formula, space group, method, calculated maximum gap around the Fermi energy [eV], calculated gap between the highest occupied and lowest unoccupied levels [eV]
Ge2HfTiO6, R3m, optB86b-vdW, 2.265, 2.265